Compound  Space group  Case  Theory  Calculated Eg [eV]  measured
BeCdSSe  Pmm2  -  RS-DDH  2.6  -
ordered In₀.₅Al₀.₅N  P3m1  at 7.5 GPa  r²SCAN  1.5  In0.5Al0.5N (alloy, wurtzite, P63mc): optical gap = 2.56 eV (film, sputtered on sapphire, degenerate n-type 10^20-10^21 cm-3, Burstein-Moss shifted)